Within r²SCAN+rVV10, Ba$_{2}$Rh$_{2}$Sn (Immm) is found to have a magnetic moment of 0.00 μB per atom. Within HSE06, calcium indium oxide (Fd$\bar{3}$m) is found to have a magnetic moment of 0.00 μB per atom. BaNiTeO$_{6}$ (P312) was studied in r²SCAN+U, where its magnetic moment equals 0.00 μB per atom. Within r²SCAN+rVV10, cadmium orthoarsenate (P2$_{1}$/c) is found to have a magnetic moment of 0.00 μB per atom. MnVO4 (Cmcm) was studied in r²SCAN+U, where its magnetic moment equals 0.00 μB per atom. Within r²SCAN+rVV10, InTa$_{7}$O$_{19}$ (P$\bar{6}$c2) is found to have a magnetic moment of 0.00 μB per atom. Within HSE06+D3, SnAsSe (Pnna) is found to have a magnetic moment of 0.00 μB per atom. weberite-type Y$_{3}$TaO$_{7}$ (C222$_{1}$) was studied in HSE06, where its magnetic moment equals 0.00 μB per atom. ScHfNb2C4 (R3m) was studied in r²SCAN, where its magnetic moment equals 0.00 μB per atom. Within r²SCAN, V$_{4}$SiC$_{2}$ (Cmcm) is found to have a magnetic moment of 0.00 μB per atom. MgTa$_{2}$S$_{4}$ (P$\bar{3}$m1) was studied in r²SCAN+rVV10, where its magnetic moment equals 0.00 μB per atom. ReAlSi (P4/nmm) was studied in r²SCAN, where its magnetic moment equals 0.00 μB per atom. Within r²SCAN, Hf$_{5}$O$_{2}$N$_{5}$ (C2/m) is found to have a magnetic moment of 0.00 μB per atom. Cd$_{3}$Te$_{2}$S (Imm2) was studied in r²SCAN, where its magnetic moment equals 0.00 μB per atom. Within HSEsol, ordered Mg$_{0.2}$Hg$_{0.8}$Te (I$\bar{4}$m2) is found to have a magnetic moment of 0.00 μB per atom. Within r²SCAN, ordered Cd$_{0.5}$Zn$_{0.5}$Sb (P2$_{1}$2$_{1}$2$_{1}$) is found to have a magnetic moment of 0.00 μB per atom.